Relaxed structures from a DFT study of these cases:
- an O vacancy with added 2 H near the interface of orthorhombic HfO2(100) on amorphous SiO2
- an O vacancy near the interface of orthorhombic HfO2(100) on amorphous SiO2

They can include metastable forms and reference structures, such as a clean host or a free molecule. Learned potentials proposed many of the starting structures, and made any amorphous part.

A periodic cell (H2Hf50O173Si37, charge +4), relaxed in r2SCAN:
262
Lattice="11.2608 0 0 0.0512 11.2991 0 0 0 25.829" pbc="T T T"
O 11.133 10.235 0.002
O 6.677 1.086 0.11
O 2.83 6.014 0.148
O 4.904 7.649 0.188
O 9.237 1.911 0.306
O 0.286 6.751 0.32
O 7.201 8.838 0.261
O 4.81 4.118 0.422
O 2.415 10.906 0.364
Hf 2.394 1.827 0.893
Hf 9.05 4.11 0.91
Hf 1.052 4.933 0.855
Hf 3.511 9.265 0.997
Hf 11.221 8.58 1.141
Hf 4.592 5.875 1.223
Hf 6.773 10.692 1.201
Hf 5.866 2.779 1.321
Hf 10.41 0.602 1.387
Hf 8.168 7.383 1.378
O 8.727 10.685 1.741
O 4.205 1.585 1.779
O 10.841 3.7 1.826
O 6.52 6.172 1.865
O 1.822 8.424 1.877
O 0.922 1.09 2.434
O 7.659 3.325 2.408
O 2.009 3.394 2.414
O 5.321 10.07 2.401
O 9.873 7.904 2.533
O 8.837 5.583 2.572
O 4.14 7.9 2.622
O 6.466 1.017 2.696
O 3.248 5.578 2.652
O 10.984 10.184 2.655
O 0.715 6.108 2.954
O 7.462 8.595 3.02
O 3.004 10.682 3.049
O 9.752 1.608 3.107
O 5.287 3.942 3.055
Hf 4.586 0.516 3.557
Hf 0.249 2.831 3.55
Hf 7.007 5.085 3.593
Hf 2.393 7.295 3.551
Hf 9.209 9.663 3.655
Hf 5.602 8.568 3.921
Hf 1.244 10.834 3.939
Hf 7.907 1.813 3.96
Hf 3.402 4.046 3.954
Hf 10.25 6.28 3.959
O 3.461 1.941 4.482
O 10.292 4.213 4.526
O 5.793 6.495 4.488
O 1.24 8.741 4.513
O 8.04 11.054 4.532
O 0.494 1.281 5.019
O 9.511 8.075 5.029
O 5.024 10.322 5.039
O 7.261 3.554 5.051
O 2.715 5.793 5.083
O 1.64 3.527 5.194
O 8.402 5.807 5.207
O 3.897 8.049 5.242
O 10.636 10.336 5.236
O 6.1 1.307 5.277
O 4.634 4.236 5.718
O 0.129 6.504 5.73
O 6.885 8.794 5.716
O 9.097 2.017 5.755
O 2.424 11.026 5.751
Hf 2.285 1.784 6.215
Hf 9.059 4.069 6.221
Hf 4.556 6.302 6.181
Hf 0.042 8.592 6.195
Hf 6.805 10.869 6.218
Hf 10.3 0.627 6.543
Hf 8.062 7.4 6.528
Hf 5.838 2.873 6.599
Hf 1.315 5.086 6.563
Hf 3.631 9.634 6.576
O 10.843 3.978 7.211
O 6.367 6.218 7.159
O 1.884 8.519 7.17
O 8.619 10.775 7.163
O 4.078 1.798 7.269
O 0.804 1.123 7.59
O 3.106 5.609 7.618
O 9.812 7.948 7.617
O 7.592 3.46 7.723
O 5.397 10.199 7.706
O 8.754 5.662 7.842
O 4.298 7.896 7.843
O 10.995 10.135 7.8
O 6.507 1.151 7.878
O 1.918 3.356 7.875
O 0.726 6.282 8.328
O 9.711 1.746 8.401
O 5.252 3.978 8.435
O 7.471 8.509 8.385
O 3.063 10.741 8.375
Hf 2.509 7.288 8.691
Hf 9.15 9.711 8.803
Hf 4.737 0.621 8.911
Hf 0.14 2.853 8.891
Hf 6.92 5.215 8.859
Hf 1.197 10.848 9.043
Hf 10.144 6.423 9.119
Hf 3.417 3.855 9.227
Hf 7.845 1.967 9.278
Hf 5.665 8.696 9.269
O 1.291 8.717 9.799
O 5.74 6.643 9.891
O 3.453 1.833 9.971
O 10.524 4.502 9.987
O 8.265 11.26 9.965
O 0.579 1.175 10.103
O 2.668 5.708 10.152
O 9.616 8.128 10.215
H 2.139 8.856 10.292
O 10.635 10.327 10.302
O 7.242 3.75 10.443
O 8.362 5.966 10.369
O 4.992 10.403 10.387
O 6.138 1.44 10.458
O 1.583 3.399 10.524
O 3.642 8.164 10.487
O 9.201 2.302 11.005
O 4.443 4.173 11.019
O 6.97 9.03 10.952
O 2.205 10.713 11.065
O 0.189 6.733 11.226
Hf 4.325 6.287 11.331
Hf 2.14 1.429 11.488
Hf 9.01 4.298 11.476
Hf 11.144 8.743 11.455
Hf 9.916 0.498 11.561
Hf 1.181 5.084 11.551
Hf 6.766 11.069 11.591
Hf 8.016 7.514 11.799
Hf 3.743 9.61 12.13
Hf 5.887 3.328 12.206
O 5.883 5.594 12.489
O 0.202 1.514 12.558
O 10.883 4.135 12.62
O 8.432 11.235 12.6
O 9.518 8.403 12.733
O 2.618 5.922 12.839
O 4.61 7.681 12.824
O 3.442 0.682 12.935
O 8.774 5.833 12.899
O 10.879 10.341 12.892
O 6.006 1.406 12.975
O 1.895 3.175 13.169
O 7.724 3.7 13.236
O 5.356 10.367 13.168
Si 0.26 2.868 13.405
O 6.994 7.864 13.435
O 2.328 9.24 13.48
O 4.44 3.411 13.639
Si 5.87 6.752 13.724
Si 4.86 0.562 13.765
Si 10.057 9.378 13.946
Si 8.086 5.043 14.183
Si 3.037 3.362 14.388
Si 2.896 6.135 14.448
O 0.04 8.49 14.493
O 6.785 5.778 14.778
O 11.03 2.767 14.874
O 4.538 6.393 14.851
Si 1.593 8.756 14.852
O 2.604 4.728 15.138
O 9.013 9.655 15.112
O 2.14 7.28 15.198
O 4.828 0.75 15.371
O 2.773 2.189 15.447
O 9.135 4.924 15.384
H 4.876 5.827 15.574
O 0.273 0.377 15.886
Si 10.941 1.835 16.2
O 1.719 9.615 16.203
Si 4.065 1.823 16.377
O 9.495 7.378 16.375
O 9.382 1.659 16.538
O 4.876 3.248 16.51
Si 9.146 8.947 16.61
Si 9.491 5.8 16.729
Si 0.579 10.492 16.978
O 7.363 3.142 17.189
O 10.466 9.656 17.244
O 0.481 2.641 17.338
O 10.872 5.143 17.251
O 7.753 9.155 17.417
Si 5.927 3.646 17.705
Si 8.556 2.251 17.801
O 3.667 1.349 17.859
O 8.476 5.577 17.929
O 5.965 5.228 18.087
Si 11.02 3.819 18.198
O 1.066 11.145 18.365
O 7.926 1.035 18.642
O 9.591 3.175 18.651
Si 7.262 5.834 18.933
Si 7.058 8.928 18.905
O 5.506 2.777 18.987
O 5.441 9.051 19.159
Si 4.238 1.838 19.331
O 7.316 7.391 19.287
O 0.668 4.184 19.447
O 10.05 0.032 19.727
O 1.222 6.825 19.658
Si 0.369 10.884 19.825
Si 8.463 0.137 19.879
O 7.806 9.983 19.871
O 0.463 9.298 20.008
O 4.745 0.537 20.105
O 7.426 5.027 20.312
O 3.024 8.696 20.322
O 3.261 2.646 20.354
Si 1.143 5.38 20.394
Si 1.493 8.183 20.513
Si 4.628 8.754 20.56
O 2.626 5.1 20.936
O 1.018 0.385 21.031
O 8.146 0.906 21.241
O 5.074 4.321 21.151
O 5.128 7.393 21.289
Si 3.562 3.889 21.394
Si 6.579 4.593 21.622
Si 4.709 0.156 21.684
O 0.145 5.483 21.666
O 5.003 9.871 21.675
O 1.055 7.912 22.057
O 7.24 3.246 22.195
O 3.285 0.472 22.328
Si 7.302 1.651 22.363
Si 1.698 0.641 22.464
O 5.829 0.998 22.485
O 6.487 5.749 22.762
Si 0.411 6.611 22.795
Si 5.438 6.985 22.827
O 3.391 3.651 22.997
O 1.384 2.114 23.076
O 4.064 6.657 23.619
O 10.311 6.783 23.646
O 1.239 10.876 23.601
O 8.122 1.414 23.749
O 6.15 8.187 23.691
O 1.558 6.187 23.846
Si 2.5 2.819 24.054
Si 2.788 6.928 24.599
O 3.296 1.718 24.923
O 2.609 8.459 25.119
Si 7.886 1.926 25.224
Si 10.098 6.435 25.218
Si 5.848 8.669 25.177
Si 1.125 11.066 25.179
O 1.85 3.555 25.424
O 10.592 4.769 25.456
O 7.384 3.423 25.602
O 5.172 10.094 25.581
O 0.566 1.231 25.729
O 8.562 5.888 25.795
O 9.603 7.985 25.82

A periodic cell (H2Hf50O173Si37, charge +4), relaxed in r2SCAN:
262
Lattice="11.2608 0 0 0.0512 11.2991 0 0 0 25.829" pbc="T T T"
O 11.132 10.254 0.019
O 6.678 1.1 0.135
O 2.835 6.026 0.16
O 4.91 7.659 0.184
O 9.241 1.929 0.333
O 0.292 6.762 0.327
O 7.208 8.852 0.266
O 4.812 4.132 0.436
O 2.42 10.917 0.367
Hf 2.4 1.842 0.902
Hf 9.057 4.125 0.92
Hf 1.056 4.945 0.865
Hf 3.509 9.261 0.972
Hf 11.222 8.592 1.146
Hf 4.597 5.892 1.233
Hf 6.777 10.701 1.213
Hf 5.869 2.795 1.336
Hf 10.415 0.618 1.404
Hf 8.178 7.393 1.374
O 4.206 1.601 1.792
O 10.848 3.715 1.841
O 8.73 10.704 1.755
O 6.532 6.18 1.86
O 1.822 8.445 1.884
O 0.926 1.105 2.45
O 7.662 3.34 2.419
O 2.012 3.41 2.438
O 5.316 10.094 2.407
O 9.873 7.919 2.534
O 8.852 5.598 2.574
O 4.146 7.917 2.608
O 6.469 1.033 2.718
O 3.257 5.598 2.67
O 10.985 10.198 2.672
O 0.722 6.13 2.973
O 7.463 8.617 3.017
O 9.759 1.625 3.127
O 5.287 3.958 3.068
O 3.002 10.703 3.082
Hf 4.581 0.535 3.567
Hf 0.252 2.847 3.567
Hf 7.015 5.099 3.594
Hf 2.401 7.32 3.554
Hf 9.211 9.676 3.665
Hf 5.599 8.596 3.913
Hf 7.91 1.824 3.975
Hf 3.404 4.065 3.97
Hf 10.257 6.295 3.971
Hf 1.24 10.851 3.957
O 3.462 1.961 4.498
O 10.303 4.23 4.541
O 5.789 6.521 4.472
O 1.234 8.748 4.528
O 8.051 11.066 4.55
O 0.498 1.303 5.038
O 9.522 8.086 5.029
O 5.027 10.349 5.05
O 7.267 3.566 5.052
O 2.709 5.817 5.101
O 1.65 3.552 5.247
O 8.404 5.82 5.184
O 3.893 8.081 5.226
O 6.122 1.32 5.309
O 10.643 10.352 5.267
O 4.633 4.258 5.727
O 6.881 8.82 5.71
O 9.114 2.03 5.778
O 0.125 6.511 5.786
O 2.406 11.042 5.778
Hf 2.299 1.798 6.24
Hf 9.052 4.08 6.222
Hf 4.559 6.328 6.165
Hf 0.062 8.605 6.22
Hf 6.812 10.885 6.236
Hf 8.048 7.413 6.496
Hf 10.32 0.647 6.562
Hf 5.826 2.888 6.618
Hf 1.331 5.106 6.601
Hf 3.64 9.659 6.577
O 6.363 6.213 7.106
O 10.852 4.034 7.239
O 1.898 8.519 7.192
O 8.632 10.81 7.191
O 4.085 1.762 7.256
O 0.816 1.163 7.616
O 3.119 5.649 7.647
O 9.8 7.955 7.604
O 7.582 3.454 7.704
O 5.4 10.229 7.711
O 8.691 5.668 7.781
O 4.31 7.963 7.812
O 11.01 10.15 7.839
O 6.496 1.169 7.94
O 1.947 3.411 7.97
O 5.219 3.959 8.444
O 7.494 8.52 8.366
O 3.07 10.778 8.409
O 9.747 1.782 8.451
O 0.738 6.342 8.476
Hf 2.597 7.314 8.72
Hf 9.155 9.719 8.817
Hf 4.73 0.651 8.938
Hf 0.159 2.924 8.947
Hf 6.851 5.224 8.859
Hf 10.045 6.385 9.034
Hf 1.206 10.915 9.064
Hf 7.885 1.965 9.275
Hf 5.696 8.716 9.26
Hf 3.413 3.98 9.351
O 5.613 6.651 9.679
O 1.381 8.756 9.829
O 10.396 4.47 9.927
O 8.24 11.238 9.956
O 0.623 1.255 10.143
O 3.538 1.922 10.061
O 2.723 5.788 10.238
O 9.712 8.124 10.238
O 8.371 5.993 10.337
H 0.779 6.67 10.276
H 2.23 8.946 10.301
O 10.658 10.383 10.337
O 7.285 3.736 10.371
O 5.05 10.444 10.396
O 6.18 1.471 10.567
O 3.732 8.227 10.594
O 1.652 3.465 10.68
O 7.007 8.976 10.927
O 9.117 2.247 11.122
O 4.646 4.33 11.061
O 2.196 10.768 11.086
O 0.38 6.736 11.175
Hf 4.44 6.396 11.422
Hf 2.174 1.493 11.545
Hf 8.993 4.291 11.488
Hf 11.241 8.847 11.47
Hf 6.825 10.994 11.624
Hf 9.966 0.512 11.653
Hf 8.158 7.534 11.799
Hf 1.308 5.075 11.934
Hf 5.914 3.056 12.04
O 6.357 6.347 12.121
Hf 3.738 9.719 12.187
O 10.813 3.942 12.52
O 8.509 11.097 12.601
O 0.287 1.441 12.652
O 3.005 5.836 12.832
O 9.816 8.195 12.806
O 3.534 0.611 12.916
O 8.766 5.798 12.946
O 10.95 10.27 12.95
O 6.149 1.275 13.055
O 4.642 7.787 13.093
O 7.45 3.806 13.17
O 5.401 10.313 13.21
O 1.882 3.197 13.289
Si 0.239 2.831 13.47
O 4.456 3.194 13.476
O 7.305 8.224 13.516
O 2.339 9.301 13.503
Si 6.094 7.208 13.558
Si 4.935 0.51 13.816
O 0.839 5.706 13.825
Si 10.233 9.23 14.034
Si 7.81 5.134 14.133
Si 3.174 3.366 14.411
Si 2.315 5.998 14.377
O 6.447 5.97 14.574
O 0.224 8.471 14.704
O 10.903 2.679 14.897
Si 1.796 8.747 14.95
O 9.154 9.594 15.143
O 2.99 4.771 15.163
O 2.564 7.343 15.189
O 4.846 0.678 15.414
O 8.696 4.949 15.442
O 2.842 2.191 15.456
O 0.312 0.295 15.901
Si 10.932 1.732 16.225
O 1.9 9.624 16.297
Si 4.105 1.785 16.406
O 9.479 7.311 16.375
O 4.966 3.17 16.505
O 9.392 1.509 16.623
Si 9.232 8.894 16.648
Si 9.387 5.734 16.711
O 10.778 4.971 17.03
Si 0.669 10.434 17.016
O 7.413 3.094 17.237
O 0.497 2.567 17.326
O 10.586 9.544 17.287
O 7.851 9.145 17.47
Si 5.972 3.621 17.717
O 3.681 1.329 17.885
Si 8.573 2.175 17.855
Si 11.01 3.774 18.125
O 6.047 5.193 18.116
O 8.582 5.558 18.07
O 1.1 11.134 18.4
O 7.899 1 18.718
O 9.63 3.1 18.674
Si 7.11 8.908 18.938
O 5.511 2.777 19.006
Si 7.303 5.805 18.996
O 5.491 9.059 19.177
O 0.658 4.271 19.327
O 7.332 7.369 19.322
Si 4.252 1.831 19.352
O 1.236 6.863 19.646
O 10.065 0.03 19.735
Si 8.48 0.104 19.935
O 7.849 9.941 19.938
Si 0.386 10.897 19.852
O 4.765 0.538 20.138
O 0.486 9.32 20.084
Si 1.143 5.402 20.343
O 3.057 8.7 20.321
O 3.265 2.632 20.372
O 7.449 5.018 20.387
Si 1.528 8.194 20.531
Si 4.662 8.751 20.564
O 2.617 5.088 20.895
O 1.022 0.426 21.048
O 5.071 4.323 21.168
O 8.177 0.874 21.301
O 5.152 7.386 21.297
Si 3.556 3.894 21.389
O 0.156 5.482 21.632
Si 4.718 0.143 21.712
Si 6.571 4.574 21.666
O 5.012 9.86 21.697
O 1.115 7.882 22.076
O 7.219 3.219 22.238
O 3.292 0.465 22.355
Si 7.31 1.626 22.4
Si 1.706 0.653 22.481
O 5.843 0.964 22.529
O 6.471 5.728 22.81
Si 0.432 6.584 22.785
Si 5.442 6.981 22.837
O 3.377 3.678 22.998
O 1.391 2.122 23.1
O 4.058 6.672 23.619
O 10.332 6.771 23.639
O 1.234 10.887 23.613
O 6.163 8.184 23.697
O 8.136 1.403 23.786
O 1.56 6.149 23.858
Si 2.508 2.838 24.065
Si 2.781 6.92 24.598
O 3.31 1.742 24.938
O 2.597 8.454 25.117
Si 7.891 1.936 25.249
Si 10.11 6.443 25.213
Si 5.859 8.678 25.177
Si 1.123 11.082 25.189
O 1.857 3.567 25.442
O 10.601 4.777 25.467
O 7.387 3.435 25.617
O 5.178 10.101 25.582
O 0.571 1.247 25.745
O 8.572 5.9 25.794
O 9.613 7.995 25.812

A periodic cell (H2Hf50O173Si37, charge +3, net moment 1 μB), relaxed in r2SCAN:
262
Lattice="11.2608 0 0 0.0512 11.2991 0 0 0 25.829" pbc="T T T"
O 11.139 10.229 0.012
O 6.687 1.074 0.126
O 2.838 6.011 0.148
O 4.904 7.647 0.191
O 9.249 1.898 0.304
O 0.303 6.744 0.315
O 7.208 8.826 0.264
O 4.821 4.114 0.436
O 2.429 10.909 0.369
Hf 2.405 1.826 0.908
Hf 9.06 4.099 0.924
Hf 1.061 4.933 0.895
Hf 3.52 9.273 1.034
Hf 11.235 8.569 1.144
Hf 4.596 5.875 1.235
Hf 6.788 10.68 1.218
Hf 5.871 2.77 1.338
Hf 10.419 0.597 1.404
Hf 8.18 7.366 1.38
O 8.741 10.675 1.743
O 4.217 1.564 1.775
O 10.853 3.676 1.83
O 6.529 6.16 1.865
O 1.831 8.406 1.885
O 0.94 1.075 2.436
O 7.67 3.305 2.413
O 2.019 3.38 2.426
O 5.329 10.04 2.396
O 9.889 7.885 2.532
O 8.848 5.571 2.567
O 4.146 7.876 2.627
O 6.471 0.998 2.71
O 3.253 5.555 2.66
O 10.995 10.171 2.654
O 0.727 6.082 2.948
O 7.478 8.579 3.014
O 3.016 10.651 3.022
O 9.764 1.593 3.114
O 5.298 3.92 3.068
Hf 4.594 0.489 3.564
Hf 0.264 2.82 3.57
Hf 7.017 5.071 3.608
Hf 2.406 7.275 3.566
Hf 9.227 9.642 3.664
Hf 5.621 8.536 3.929
Hf 1.258 10.815 3.938
Hf 7.918 1.793 3.98
Hf 3.418 4.029 3.977
Hf 10.262 6.26 3.971
O 3.472 1.923 4.461
O 10.296 4.197 4.513
O 5.787 6.467 4.482
O 1.249 8.721 4.504
O 8.059 11.03 4.526
O 0.507 1.261 5.007
O 9.528 8.056 5.034
O 5.039 10.296 5.019
O 7.272 3.537 5.053
O 2.73 5.782 5.103
O 1.662 3.512 5.21
O 8.42 5.79 5.193
O 3.916 8.029 5.243
O 10.658 10.316 5.23
O 6.139 1.278 5.297
O 4.638 4.216 5.739
O 0.147 6.481 5.734
O 6.904 8.765 5.704
O 2.435 11.006 5.729
O 9.116 1.997 5.762
Hf 2.299 1.761 6.224
Hf 9.073 4.053 6.234
Hf 4.549 6.292 6.223
Hf 0.068 8.574 6.21
Hf 6.82 10.829 6.227
Hf 10.327 0.601 6.541
Hf 8.092 7.376 6.537
Hf 5.842 2.844 6.614
Hf 1.351 5.088 6.602
Hf 3.636 9.609 6.573
O 6.391 6.188 7.116
O 1.896 8.491 7.148
O 4.108 1.714 7.195
O 10.887 3.928 7.169
O 8.63 10.764 7.16
O 0.819 1.114 7.574
O 9.851 7.92 7.631
O 7.611 3.413 7.708
O 3.136 5.609 7.673
O 5.4 10.171 7.664
O 8.765 5.644 7.815
O 11.003 10.143 7.786
O 6.498 1.127 7.935
O 1.98 3.348 7.907
O 4.256 7.918 7.859
O 9.735 1.706 8.43
O 5.256 3.922 8.448
O 0.76 6.217 8.354
O 7.496 8.483 8.368
O 3.066 10.748 8.365
Hf 6.932 5.194 8.84
Hf 2.476 7.369 8.82
Hf 9.18 9.686 8.813
Hf 4.712 0.591 8.896
Hf 0.169 2.847 8.885
Hf 10.167 6.396 9.139
Hf 1.21 10.793 9.074
Hf 3.42 3.984 9.247
Hf 5.678 8.639 9.248
Hf 7.903 1.888 9.265
O 5.644 6.535 9.695
O 1.26 8.742 9.716
O 3.518 1.922 9.931
O 10.335 4.348 9.858
O 8.208 11.184 9.936
O 0.622 1.196 10.089
O 2.727 5.747 10.224
O 9.591 8.13 10.238
O 10.654 10.345 10.307
O 5.051 10.371 10.302
O 7.255 3.678 10.39
O 8.383 5.94 10.373
O 3.805 8.097 10.547
O 6.154 1.406 10.571
O 1.595 3.487 10.581
O 0.096 6.597 11.038
O 6.947 8.903 10.984
O 9.103 2.201 11.134
O 4.556 4.207 11.144
O 2.299 10.832 11.116
Hf 2.192 1.554 11.448
Hf 4.457 6.323 11.404
Hf 0.087 8.705 11.376
Hf 9.011 4.254 11.46
Hf 9.974 0.435 11.628
Hf 6.761 10.91 11.622
Hf 1.238 5.175 11.689
Hf 8.202 7.519 11.819
Hf 5.955 2.99 11.928
O 6.37 6.3 12.128
Hf 3.516 9.521 12.081
O 10.831 4.019 12.505
O 0.319 1.492 12.588
O 8.48 11.018 12.553
O 2.846 5.889 12.804
O 3.584 1.292 12.911
O 9.878 8.147 12.861
O 10.996 10.28 12.866
O 8.784 5.771 12.968
O 5.139 10.441 13.037
O 6.155 1.322 13.114
O 4.605 7.682 13.113
O 7.432 3.776 13.165
O 1.873 3.373 13.275
Si 0.262 2.87 13.396
Si 6.08 7.155 13.548
O 7.282 8.178 13.564
Si 4.825 0.615 13.741
O 4.556 3.632 13.812
O 0.724 5.984 13.835
O 2.646 9.801 13.869
Si 10.31 9.28 13.974
Si 7.807 5.097 14.108
H 11.209 6.453 14.168
Si 2.288 6.202 14.334
H 5.107 4.163 14.419
Si 3.022 3.526 14.476
O 6.402 5.88 14.565
O 0.353 8.638 14.697
O 10.96 2.714 14.843
Si 1.911 8.992 15.039
O 2.605 7.515 15.144
O 9.216 9.618 15.098
O 2.766 4.936 15.206
O 4.735 0.747 15.361
O 8.681 4.962 15.444
O 2.771 2.334 15.501
O 0.306 0.318 15.913
Si 10.947 1.778 16.176
O 9.507 7.332 16.327
Si 4.058 1.843 16.385
O 9.393 1.593 16.549
O 4.943 3.227 16.512
O 1.876 9.65 16.513
Si 9.221 8.923 16.596
Si 9.361 5.764 16.704
O 10.763 5.015 17.013
Si 0.607 10.491 17.084
O 7.396 3.129 17.224
O 0.495 2.619 17.287
O 10.515 9.602 17.32
O 7.814 9.119 17.406
Si 5.961 3.645 17.73
Si 8.576 2.209 17.805
O 3.655 1.381 17.869
Si 11.006 3.809 18.101
O 6.032 5.216 18.127
O 8.564 5.605 18.065
O 0.981 11.267 18.443
O 7.919 1.008 18.641
O 9.624 3.13 18.642
Si 7.068 8.918 18.881
O 5.507 2.785 19.006
Si 7.288 5.833 19.004
O 5.447 9.049 19.131
Si 4.231 1.855 19.343
O 0.647 4.307 19.307
O 7.313 7.396 19.32
O 1.229 6.889 19.64
O 9.996 0.024 19.838
Si 8.411 0.131 19.909
O 7.778 9.973 19.872
Si 0.328 10.939 19.898
O 4.739 0.554 20.117
O 0.491 9.357 20.053
Si 1.133 5.428 20.337
O 3.043 8.721 20.334
O 3.254 2.658 20.367
O 7.439 5.04 20.39
Si 1.51 8.222 20.529
Si 4.651 8.766 20.547
O 2.605 5.106 20.886
O 0.963 0.462 21.088
O 8.038 0.922 21.239
O 5.056 4.353 21.159
O 5.144 7.408 21.288
Si 3.543 3.915 21.394
O 0.146 5.502 21.622
Si 4.691 0.161 21.695
Si 6.552 4.607 21.672
O 5.032 9.885 21.66
O 1.064 7.914 22.062
O 3.256 0.447 22.321
O 7.188 3.255 22.256
Si 7.247 1.659 22.401
Si 1.682 0.664 22.505
O 5.772 1.016 22.533
O 6.458 5.763 22.806
Si 0.419 6.601 22.785
Si 5.424 7.014 22.838
O 3.368 3.688 22.997
O 1.387 2.137 23.114
O 4.043 6.694 23.609
O 10.319 6.754 23.64
O 1.23 10.881 23.619
O 6.142 8.213 23.695
O 8.105 1.4 23.758
O 1.565 6.18 23.835
Si 2.511 2.843 24.081
Si 2.776 6.939 24.612
O 3.315 1.734 24.925
O 2.593 8.465 25.137
Si 7.891 1.915 25.24
Si 10.112 6.419 25.221
Si 5.848 8.673 25.192
Si 1.131 11.063 25.2
O 1.865 3.562 25.452
O 10.608 4.76 25.473
O 7.392 3.412 25.61
O 5.176 10.097 25.594
O 0.577 1.231 25.74
O 8.573 5.873 25.791
O 9.616 7.97 25.817
